With r²SCAN+rVV10, we obtain for a full inhibitor layer of butanethiol (bound by BuSH → C4H9S* + ½ H2) on bare Cu(111) slab (1.48 nm² periodic slab, molecular surface concentration 6.1 nm⁻²) (remark: this method missed its lab check on layers' densities and losses) an average ΔE of reaction per molecule of -1.55 eV and a reaction energy for re-adsorption of the most weakly bound molecule of -1.77 eV. Calculations on the product complex for the gas-phase ligand-exchange reaction RuCl2(CO)3 + Si2H6 → RuHCl(CO)3 + SiH3SiH2Cl (singlet state) with PW6B95-D3(BJ)//ωB97X-D3(BJ) (remark: not checked against measurements) yield an enthalpy change from the free reactants at 298 K of -99.8 kJ mol⁻¹. Calculations on TiF4(ads) → TiF3(ads) + F(ads) on Al-terminated γ-TiAl(110) with harmonic transition-state theory on r²SCAN+rVV10//rev-vdW-DF2 (remark: the same calculation in rev-vdW-DF2 missed its lab check on barriers; the slab's lower magnetic state isn't used) yield a log10 kf(200 °C) in s⁻¹ of 0.4, a log10 kf(300 °C) in s⁻¹ of 2.7, a log10 kf(400 °C) in s⁻¹ of 4.3 and a log10 of the reactive uptake coefficient per gas-surface collision at T = 300 °C of 0.0. With PBEsol on rescaled r²SCAN geometries (VASP), we obtain for Ca on Al's site at the intrinsic stacking fault on (111) in AlP [F-43m] (charge -1) (remark: not checked against measurements; uncertain by about 0.005 eV from the potential step across the fault) a dopant segregation energy at the site closest to the fault plane, taken from the side of the polar fault with the lower dopant energy, negative values meaning segregation is favored of -0.116 eV. With optB88-vdW//rev-vdW-DF2, we obtain for the reaction CNH* → NH* + C* on Si-terminated TiSi(210) (axes b < c < a) (remark: not checked against measurements; the surface itself rearranges) a reaction energy with each species adsorbed separately of -0.61 eV. Calculations on the gas-phase dissociation LaCl2(SMe) → LaCl(SMe) + Cl with PBE0-D3(BJ)//ωB97X-D3(BJ) (remark: not checked against measurements) yield a D_0 of 5.27 eV. Calculations on the Si–Cl cleavage step in the wet etching of SiO2 containing residual Cl by aqueous OH⁻ (cluster model Si(OSiH3)2(OH)-Cl) (explicit solvation by 3 extra waters, 1 molar etchant, direct channel, not via an adduct) with ωB97M-V/C-PCM//B3LYP-D4 (remark: this method missed its lab check) yield a Gibbs free energy of the reactant complex relative to the separated reactants at 25 °C of -33.1 kJ mol⁻¹, a Gibbs energy of activation Δ‡G with respect to the separate reactants (Si-O forms as Si-Cl breaks, transfer of 3 H, T = 25 °C) of 9.6 kJ mol⁻¹ and a G_rel of the product complex (25 °C, reference: infinitely separated reactants) of -129.3 kJ mol⁻¹. With HSE06 on r²SCAN geometries, we obtain for an O atom (bonded to 2 In and 1 Ga; 3.08 Å from the defect) at an O vacancy (charge +2; the missing O was bonded to 1 In and 2 Ga; nearest metals In at 1.8 Å, Ga at 1.9 Å, Ga at 2.2 Å, Ga at 3.5 Å and Zn at 3.7 Å) in amorphous In-Ga-Zn oxide (In:Ga:Zn = 1:2:1) (remark: such values missed their lab check; a learned potential made the glass; includes a lasting rearrangement of the glass) a C_Q(¹⁷O) of 3.73 MHz. Calculations on the reaction AlClF2* → AlClF* + F* on Al-terminated Al3Ta(110) with rev-vdW-DF2 (remark: this method missed its lab check; the top lies below the separated reactants or products) yield an activation energy (Ea) relative to the adsorbed reactant state of 0.75 eV and a transition-state energy referenced to the vapor-phase reactant of -1.69 eV. Calculations on an O atom (neighbours Ga at 1.80 Å (which has 4 O), Zn at 1.95 Å (4 O), In at 2.08 Å (3 O); 1.72 Å from the defect) at an O vacancy (charge 0; the missing O was bonded to 3 In and 1 Ga; nearest metals In at 2.2 Å, Ga at 2.2 Å, In at 2.4 Å, In at 2.8 Å and In at 3.0 Å) in amorphous InGaZnO4 of low density (5.53 g/cm³) (1 eV broadening, energy scale calibrated to ZnO's measured peak) with LAK with a full core hole on r²SCAN geometries (remark: such values missed their lab check; a learned potential made the glass) yield an E_onset (O K-edge, σ = 0.25 Mb) of 531.72 eV, an absorption-weighted mean photon energy ⟨E⟩ at the O K edge from 528 to 548 eV of 538.61 eV, an energy position of peak 1 of 2 in the O K-edge X-ray absorption near-edge structure of 536.2 eV and a photon energy of O K-edge absorption peak 2 of 2 of 543.1 eV. Calculations on the aqueous cleavage of the Ti-N bond of TiF3-NH2 (a cluster model of the oxidised surface of a nitride of Ti) by HF with H3O⁺ (3 further explicit waters, etchant at 1 mol/L, its parts already together, a path on which the metal first binds the new group) with r²SCAN-D4/SMD//B3LYP-D4 (remark: this method missed its lab check; the metal has fewer neighbors than in many solids, so may react far more easily than its film; the metal may hold too few waters; ωB97M-V's barriers on metals are below measured ones) yield a Δ‡G at 25 °C (greatest increase from the reactants or any preceding local minimum) of 59.3 kJ mol⁻¹ and a lg(k/s⁻¹) per bond from Eyring theory at 25 °C and c(preassociated etchant) = 1 mol/L of 2.4. With scalar-relativistic LDA, we obtain for a pair of neutral Ni and Hf atoms in vacuum (most stable electronic state found, E = 0 for the dissociated atoms) (remark: not checked against measurements) an interatomic potential at 0.7 Å of 691.9 eV, an interatomic potential at 0.8 Å of 381.2 eV and an interatomic potential at 0.9 Å of 217.2 eV. Calculations on the reaction AsH2C(CH3)3(g) → AsHC(CH3)3* + H* (dissociative adsorption; AsHC(CH3)3 goes to the In atom and H to the P atom) at two bonded surface atoms (bare In and bare P) on clean InP(110) surface (1.47 nm² surface cell) with RPBE//r²SCAN+rVV10 (remark: r2SCAN+rVV10 missed its lab check on barriers) yield a transition-state energy above the adsorbed reactants of 0.97 eV, a transition state energy ETS referenced to the non-interacting reactants of 0.85 eV and a backward energy barrier of 1.11 eV. With DD-RSH-CAM, we obtain for Ce incorporated on the Y sublattice in cubic Y2O3 (Wyckoff 8a site, 6-fold coordinated by O, mean neighbour distance 2.28 Å) (remark: less sure for a partly filled d or f shell; the host's gap may be too wide; not checked against measurements) a (0/+) thermodynamic transition level above the valence band edge of 4.14 eV and a (0/+) thermodynamic transition level below the conduction band edge of 2.94 eV. Calculations on an adlayer of atomic F on W(110) (1.14 nm² cell) with RPBE//rev-vdW-DF2 yield a ΔEf per adsorbate at 16.7 nm^-2 vs. F2(g), mean of -3.28 eV, a ΔEf per adsorbate at 17.6 nm^-2 vs. F2(g), mean of -3.23 eV and a ΔEf per adsorbate at 19.3 nm^-2 vs. F2(g), mean of -2.98 eV. With HSE06 on r²SCAN geometries, we obtain for a Ga atom (bonded to 4 O at 1.81 to 1.93 Å) in amorphous phase of In-Ga-Zn-O with 3:1:1 cation stoichiometry (sample 3, generated by quenching, no defect introduced) (remark: such values missed their lab check; a learned potential made the glass) a ⁷¹Ga quadrupole coupling C_Q (eQV_zz/h) of -22.5 MHz.